{"formula": "P6/mmm BaAg5(0001) on C2/m Ni3Sn4(001), fit 2", "xc": "r2SCAN+rVV10", "work of separation [J/m²]": 1.77, "shortest distance across [Å]": 2.58, "contact potential [eV]": -0.384}
{"formula": "CrGeTe3(0001) [R-3] on a Ge(111) [Fd-3m] substrate", "xc": "r2SCAN+rVV10", "work of separation [J/m²]": 0.636, "shortest distance across [Å]": 3.32, "interface dipole [eV]": -0.328}